Y4ScNi2Bi (I4/mcm), element: F by DFT-r2SCAN -> size of the change of volume for each F atom added 5.1 Å³